Q: What does r2SCAN give for gamma-lithium aluminum oxide?
A: The LTC in the direction of easiest heat flow at 300 K from the phonon Boltzmann equation at the r2SCAN level is 21.59 W/(m K).

Task: estimate the r2SCAN result for Y2W2O7 (0001) (#160).
Answer: surface energy per unit area 1.2 J m-2